## WRu8 (space group I4/mmm)
MACE-MPA-0 (machine-learned potential) results
volume per atom: 14.3 Å^3/atom

## RbMgCrF6 (space group P312)
r2SCAN meta-GGA results
Hill shear modulus: 18.36 GPa
Hill-averaged Young's modulus: 48.11 GPa
elastic stiffness constant C11: 84.83 GPa
elastic stiffness constant C12: 40.71 GPa
elastic stiffness constant C13: 24.91 GPa
elastic stiffness constant C33: 50.02 GPa

## CaBiSe2F (space group P4/nmm)
SevenNet-l3i5 (machine-learned potential) results
remark: without LO-TO splitting
highest phonon wavenumber at q = 0 (without LO–TO splitting): 311 1/cm

## ordered In0.25Al0.75Sb0.75As0.25 (space group P3m1), +1% biaxial strain in the (11-20) plane
HSE06 hybrid DFT results
theoretical minimum direct band gap: 0.289 eV
strain energy per atom: 2.440 meV per atom
⟨σ∥⟩ (tension positive): 1.177 GPa

## C2H6Cl2SSe (space group P21)
DFT (PBEsol) results
remark: doubtful: it includes the strain energy of another functional's geometry
enthalpy of formation: -0.27 eV/atom

## PdIr3Ge2 (space group P-6m2)
r²SCAN+rVV10 results
remark: doubtful: it includes the strain energy of another functional's geometry
enthalpy of formation: -0.04 eV/atom

## MgIrRuMnC (space group Pmmm)
r²SCAN+rVV10 results
remark: not the ground state
net magnetization: 0.77 μB per atom

## Se (space group Cmme), at 1.5 GPa
r²SCAN+rVV10 results
theoretical band gap: 0.47 eV
measured: Se (P3121) at ambient pressure: band gap = 1.8 eV (0 K)

## NbV2Sn6 (space group C222)
revTPSS results
average DOS within approximately ±0.2 eV of the Fermi level: 0.595 states/eV per atom
electron spin polarization in an energy window around EF: 20.01 %
largest on-site spin moment: 1.257 Bohr magnetons

## C14H18Ag2Cl4N2 (space group C2/m)
rVV10 results
remark: doubtful
CBM effective mass: 1.12 m0

## Ca2CdAsBi (space group Cmc21)
HSE06 hybrid DFT results
theoretical band gap: 0.84 eV

## ordered Hf1.5Ti0.5CrSi2 (space group Amm2), +1% uniaxial strain along [100]
r2SCAN meta-GGA results
average DOS within approximately ±0.2 eV of the Fermi level: 0.475 states/eV per atom
strain energy per atom: 0.963 meV per atom
uniaxial stress (tension positive): 1.986 GPa

## CoAuCuBi3 (space group P-3m1), at 1.5 GPa
r2SCAN meta-GGA results
average DOS within approximately ±0.4 eV of the Fermi level: 0.587 states/eV per atom

## AuSn (space group P4/mmm)
PET-MAD-S 1.6 (machine-learned potential) results
remark: doubtful
elastic stiffness constant C44: 7.15 GPa
polycrystalline Poisson's ratio ν (Hill average): 0.476
polycrystalline P-wave velocity: 2.624 km s⁻¹
transverse sound velocity vt of the polycrystalline aggregate: 0.559 km s⁻¹
Debye temperature from elastic constants: 68.28 K
measured: AuSn (δ, P63/mmc): Poisson's ratio = 0.3 (bulk specimen, resonance)

## V2CrTi (space group P4/mmm)
PET-OMat-S (machine-learned potential) results
enthalpy of formation: 0.09 eV/atom

## Nb2TaIrO8 (space group Imm2)
MS1 results
volume per atom: 11.6 Å^3/atom